r2SCAN+U run on WCoMg2O6 (C2/m) finished: incompressibility = 105 GPa
r2SCAN+rVV10 run on Tc2BiKO6 (Pmn21), (1 0 0) surface plane finished: specific surface energy = 1.19 J m-2
DFT (r2SCAN) run on Ni6GeSb (Fm-3m) finished: magnetic moment per atom = 0.00 μB/atom
r2SCAN+U run on copper(II) metasilicate (CuSiO3) (Pbcn) (remark: the magnetic order is undecided) finished: maximum local magnetic moment = 0.76 μ_B, magnetization = 0.00 T, energy of the lowest non-ferromagnetic order relative to the ferromagnetic state = -1 meV per magnetic atom
r2SCAN+rVV10 run on WNbGaS5 (Pm) finished: magnetic moment per atom = 0.00 μB/atom
r2SCAN+rVV10 run on RuCuO5 (C2/c) finished: formation energy per atom = -0.59 eV/atom
the RPA on the bulk modulus (on r2SCAN's orbitals) run on Zn5Y4Ca (P4/mmm) finished: bulk modulus in the random-phase approximation = 58 GPa
DFT (r2SCAN) run on InNiGe (P4/nmm) finished: magnetic moment per atom = 0.00 μB/atom
DFT (r2SCAN) run on Sn3Pd2Co2Zr3 (I-4m2) finished: cell volume per atom = 19.1 Å³/atom
DFT (r2SCAN) run on ThFeC2 (Cc) finished: maximum local magnetic moment = 1.27 μ_B, magnetization = 0.00 T, energy of the lowest non-ferromagnetic order relative to the ferromagnetic state = -83.7 meV per magnetic atom
r2SCAN+rVV10 run on indium(II) selenide (InSe) (R-3), (11-20) surface plane (remark: may be polar) finished: specific surface energy = 0.40 J m-2
DFT (r2SCAN) run on NiZn2Al (P4/mmm) finished: mass density = 7.02 g cm⁻³, formation energy with respect to competing phases = 132 meV/atom, E_coh = 3.02 eV/atom, N(EF) = 0.25 per eV per atom